Simulation summary

According to the Boltzmann equation for a metal (r2SCAN, scaled by Ziman's formula, with PBEsol's spin-orbit correction), zeta-phase Ta4C3 has a phonon-limited resistivity at 77 K by Ziman's formula in r2SCAN, with any correction for spin-orbit coupling of 3.10 μΩ cm.

According to HSE06, sulvanite-type Cu3VTe4 (space group P-43m) has a calculated least direct gap of 1.35 eV.

At the PBEsol with ACBN0's U's level, Ba2SrUO6 (space group Fm-3m) shows a mean U of the most electronegative anion's p shell by ACBN0 of 7.0 eV.

At the r²SCAN level, La3AlC3 (space group Pmma, No. 51) shows an energy of formation of -0.37 eV/atom.

At the r²SCAN level, CuGaTeS (space group Cc, No. 9) shows an energy of formation of -0.49 eV/atom.

At the r²SCAN level, BiScO4 (space group I41md) shows a calculated Kane energy of the transition across the least direct gap of 0.00 eV.

According to r²SCAN, SrOsSi (space group P4/nmm, No. 129) has a root-mean-square Fermi velocity of 3.24 10⁵ m/s, a plasma frequency along a of 2.47 eV, a plasma frequency along b of 2.47 eV and a plasma frequency along c of 0.68 eV.

At the HSE06 with independent particles, at long wavelengths level, ZnTe (space group F-43m) shows a long-wave birefringence by independent particles on HSE06's bands of 0.000 and a long-wave refractive index by independent particles on HSE06's bands of 2.64. When it is measured, the refractive index is 3.1 (300 K, near the band gap, on its long-wavelength side).